Computed values

crystal  symmetry  system  functional  remark  result
bare silicon (111) in the adatom and rest-atom (2×2) reconstruction  -  C atom (in C5H7O2; bonded to H and 2 C) of reacted acetylacetone (enol) (split into C5H7O2 (on Si) and H (on Si)), coverage 0.65 per nm²  r²SCAN ΔSCF on r²SCAN+rVV10 geometries  not checked against measurements; the real surface's full reconstruction is left out; other products may be lower; less sure, as electrons probably drifted into a level that the hole pulls down  C 1s BE shift (ref. C bound to H and 2 C in Hacac vapor) -0.41 eV; final-state (screening) part of the C 1s shift (relative to C bonded to H and 2 C in gaseous Hacac) -2.27 eV
amorphous Ga-Zn-O with Ga:Zn = 1:2  -  Zn atom (with a share of the trapped electrons; neighbours O at 1.97, 2.06 and 2.23 Å; nearest metal Ga at 2.57 Å; 3.48 Å from the defect) at an O vacancy holding one H (charge -1; as H on metal; the missing O was bonded to 1 Ga and 3 Zn; nearest metals Zn at 1.8 Å, Zn at 1.9 Å, Ga at 2.3 Å, Zn at 2.4 Å and Zn at 3.3 Å)  DFT (r2SCAN)  not checked against measurements; a learned potential made the glass; metals trap two of the electrons, and in HSE06 such forms are almost never as stable as charge +1; includes a lasting rearrangement of the glass; without the cell's charged background, about 0.2 eV higher per unit of positive charge; with the core hole its sign may differ  initial-state zinc 1s core-electron binding energy minus its mean value in the film without defects 0.71 eV; initial-state Zn 1s core-level binding energy shift relative to the same atom in the defect-free structure 0.81 eV
AlH(CH3)2 adsorbed on Al-terminated θ-CuAl2(001) precovered with 3.8 (Cp) per nm²  -  1.83 nm² cell  rev-vdW-DF2  this method missed its lab check on clean surfaces; the surface itself rearranges; an adsorbed state may be short-lived; the search may have missed a lower arrangement of the layer  adsorption energy, with more negative values meaning stronger binding -0.82 eV
third transition state (TS3) for H2O2 cleaving the Al-O bond of the AlF2(H2O)-OAl(OH)2(H2O) cluster model of Al2O3 in aqueous solution, with the O-O bond of H2O2 retained  -  3 further explicit waters, etchant at 1 mol/L, a path on which the metal first binds the new group; at this point: Al-O breaks  B3LYP-D4/C-PCM  -  magnitude of the imaginary frequency ν‡ 111 1/cm
amorphous In-Ga-Zn oxide (In:Ga:Zn = 3:2:1)  -  Ga atom (bonded to 4 O; 2.57 Å from the defect) at interstitial H (charge -1; as a hydroxyl; nearest metals In at 2.6 Å, Ga at 2.6 Å, In at 2.6 Å, In at 2.6 Å and Ga at 2.9 Å)  DFT (r2SCAN)  such values missed their lab check; a learned potential made the glass; it may ionize in a larger cell; metals trap two of the electrons, and in HSE06 such forms are almost never as stable as charge +1  quadrupole interaction constant C_Q of the ⁷¹Ga nucleus 5.8 MHz; ηQ 0.43
tetragonal NbAs  I4_1md, No. 109  isolated 1.13 nm thick (112) slab, 10 atomic layers, unlike faces with the top one Nb-terminated, with 3.2 H atoms/nm² adsorbed in an ordered layer on the top face  RPBE on rescaled r²SCAN geometries  functionals differ widely on its moments; a lower magnetic state may have been missed  highest atom-resolved magnetic moment 0.32 Bohr magnetons; minimum local magnetic moment (negative if antiparallel to the largest) -0.02 Bohr magnetons; net total of the atom-resolved magnetic moments (21-atom cell) 0.53 Bohr magnetons
hexagonal GaN  -  Sn_Ga-V_Ga associate, in its lowest form at each charge  hybrid DFT (HSE06)  not checked against measurements  ΔE_form at ε_vol = -1.5% (hydrostatic), q = -2, EF at VBM 162 meV; ΔE_form at ε_vol = +1.5% (hydrostatic), q = -2, EF at VBM -175 meV; strain-induced shift in formation energy under -2% in-plane biaxial strain on (001), q = -2, EF = E_VBM 269 meV; strain-induced shift in formation energy under +2% in-plane biaxial strain on (001), q = -2, EF = E_VBM -682 meV; E_form(ε = -1%) − E_form(ε = 0), uniaxial σ ∥ [100], q = -2, EF = EV, lowest-energy orientation -24 meV; E_form(ε = +1%) − E_form(ε = 0), uniaxial σ ∥ [100], q = -2, EF = EV, lowest-energy orientation -138 meV
amorphous In-Ga-O with In:Ga = 1:2  -  O atom (neighbours Ga at 1.90 Å (which has 4 O), Ga at 2.02 Å (5 O), In at 2.04 Å (4 O); 3.97 Å from the defect) at an O vacancy (charge +2; the missing O was bonded to 3 Ga; nearest metals Ga at 2.1 Å, Ga at 2.4 Å, Ga at 2.5 Å, In at 3.2 Å and Ga at 3.3 Å)  r²SCAN with a full core hole  such values missed their lab check; a learned potential made the glass  change in oxygen K-edge X-ray absorption onset energy from that of the same atom without the defect -0.27 eV; O K-edge NEXAFS centroid shift referenced to the same atom without the defect -0.09 eV